With r2SCAN, we obtain for BaPtAs$_{2}$O$_{8}$ (space group No. 12) a modulus of rigidity (G) of 34.2 GPa, an elastic modulus (E) of 87.2 GPa, a ν of 0.28, a ρ of 5.82 g/cm³, a bulk modulus B of 56.6 GPa and a universal elastic anisotropy index of 1.4.

Calculations on Al$_{2}$AuTi (space group No. 123) with r2SCAN yield a modulus of rigidity (G) of 75.6 GPa, an elastic modulus (E) of 192 GPa, a ν of 0.27, a ρ of 7.89 g/cm³, a bulk modulus B of 137 GPa and a universal elastic anisotropy index of 0.08.

With r2SCAN, we obtain for Al$_{2}$Si$_{2}$O$_{7}$ (space group No. 15) a modulus of rigidity (G) of 88.1 GPa, an elastic modulus (E) of 220 GPa, a ν of 0.25, a ρ of 3.19 g/cm³, a bulk modulus B of 138 GPa and a universal elastic anisotropy index of 0.50. As measured, Al2Si2O7 (metakaolinite) has a density of 2.6 g/cm³ (298 K).

Calculations on MnAgNaTe$_{2}$ (space group No. 156) with r²SCAN+rVV10 yield a modulus of rigidity (G) of 13.8 GPa, an elastic modulus (E) of 36.1 GPa, a ν of 0.31, a ρ of 5.44 g/cm³, a bulk modulus B of 31.5 GPa and a universal elastic anisotropy index of 0.30.